Computed values

In1 Nb2 Pd9 in P4/mmm, #123, Zn_{Pd} defect (site 4 of 4), on 1 of 18 sublattice sites
functional: r²SCAN
substitution energy: 0.8 eV

Se1 Ta4 Te5 in Pm, #6
functional: HSE
theoretical bandgap energy: 0.0 eV

Mo2 Si5 Ti4 in C2/c, #15, C_{Si} defect (next to 4 Mo, 2 Si and 4 Ti), on 1 of 20 sublattice sites
functional: GGA-PBEsol
near-Fermi-level density of states (DOS, window half-width ≈ 0.4 eV): 0.518 states/eV per atom

Se1 Sn3 Te2 in P-3m1, #164, P_{Se} defect, on 1 of 4 sublattice sites
functional: rMS-RPBEl
remark: doubtful: it includes the strain energy of another functional's geometry
substitution energy: 0.9 eV

Ir1 Li8 O6 in R-3, #148, P_{O} defect, with 16.7% phosphorus
functional: GGA-PBEsol
near-Fermi-level density of states (DOS, window half-width ≈ 0.4 eV): 0.255 states/eV per atom
spin polarisation of the electronic states near the Fermi level: -3.09 %
net spin magnetic moment per cell: 1.585 μ_B
largest on-site spin moment: 0.416 μ_B

HfFeRhAl, (110) film, about 9 Å thick, with Ga for the outermost Al
functional: r²SCAN
magnetization M: 0.2 μB per atom

Rh2 Ta1 in Cmmm, #65
functional: OFR2
near-Fermi-level density of states (DOS, window half-width ≈ 0.2 eV): 0.488 states/eV per atom

Ge1 S3 Sc6 Se2 in C2/m, #12, (010) face, 5.6 Å thick film
functional: HSEsol
remark: doubtful: it includes the strain energy of another functional's geometry
surface formation energy: 1.0 J/m2

WCl4 (tungsten(IV) chloride) in C2/m, #12, Br_{Cl} defect (site 1 of 3), on 1 of 24 sublattice sites
functional: r²SCAN+rVV10
lattice constant a: 11.79 Å
unit-cell parameter b: 6.450 Å
cell length c: 8.111 Å
⟨d⟩ from the doped site to its 2 NNs: 2.486 Å
relative change in volume per atom: 0.968 %

Bi4 Ge1 Se7 in P-3m1, #164, Br_{Se} defect (site 1 of 4), on 1 of 21 sublattice sites
functional: rev-vdW-DF2
theoretical maximum bandgap in the neighbourhood of the Fermi energy: 0.224 eV
theoretical E_LUMO − E_HOMO: 0.000 eV

Br1 Cl2 Rb1 Sr1 in P4/mbm, #127
functional: GW (G0W0@r²SCAN)
theoretical bandgap energy: 7.2 eV

Co1 Ga1 Zr2 in P21/m, #11, Mo_{Zr} defect (16-fold site), on 1 of 16 sublattice sites
functional: rMS-RPBEl
remark: doubtful: it includes the strain energy of another functional's geometry
substitution energy: 1.4 eV

CrCl2I in Cmcm
functional: r²SCAN+rVV10
remark: not the ground state
magnetization M: 0.8 μB per atom

Cd2 Hg1 S2 Se1 in I-4m2, #119, Hg_{Cd}⁰ defect, 30-atom supercell, elemental reference states
functional: PET-MAD-S 1.6 (machine-learned potential)
defect formation energy: 1.1 eV

Al1 Au2 Pd3 in Cmmm, #65, (010) face, 18.6 Å thick film
functional: r²SCAN
theoretical bandgap energy: 0.0 eV

Au1 Pt9 V2 in P4/mmm, #123, Va_{Pt}⁰ defect (site 1 of 4), supercell of 24 atoms
functional: GGA-PBEsol
near-Fermi-level density of states (DOS, window half-width ≈ 0.4 eV): 1.012 states/eV per atom
spin polarisation of the electronic states near the Fermi level: 12.52 %
largest on-site spin moment: 0.281 μ_B

Mo2 Nb1 Se6 in Cm, #8, freestanding sheet, 1 ML
functional: r²SCAN+D3(BJ)-ATM
near-Fermi-level density of states (DOS, window half-width ≈ 0.2 eV): 0.469 states/eV per atom

O7 Pb1 Sr1 Ta2 in C2, #5
functional: GGA-PBEsol
formation energy from the elements: -2.7 eV/atom

Bi2 Cu2 La1 O4 S2 in C2/m, #12, B_{S} defect, on 1 of 8 sublattice sites
functional: PET-OMAD-S (machine-learned potential)
remark: doubtful: it includes the strain energy of another functional's geometry
substitution energy: 2.5 eV

YScAl4 in F-43m
functional: r²SCAN
near-Fermi-level density of states (DOS, window half-width ≈ 0.4 eV): 0.510 states/eV per atom

Ag1 Ba1 Sb1 Se3 in P21/m, #11, (110) face, 11.3 Å thick film
functional: optB86b-vdW
CBM depth below vacuum: 3.3 eV

In1 Ti3 in Fm-3m, #225, In_{Ti}⁰ defect (next to 4 In and 4 Ti), supercell of 32 atoms
functional: r²SCAN
remark: doubtful
net spin magnetic moment per cell: 21.5 μ_B

In1 Lu1 Se1 Te1 in Cm, #8
functional: GGA-PBEsol
remark: doubtful: the cell and its end members may not have kept one structure
LuInSe2–LuInTe2 mixing energy (R3m endmembers as reference): 7.904 meV per atom

Cr1 Cu2 Ni5 in I4/mmm, #139, Co_{Cr} defect, on 1 of 4 sublattice sites
functional: r²SCAN
near-Fermi-level density of states (DOS, window half-width ≈ 0.4 eV): 0.923 states/eV per atom
spin polarisation of the electronic states near the Fermi level: -20.73 %
net spin magnetic moment per cell: 19.6 μ_B
largest on-site spin moment: 2.472 μ_B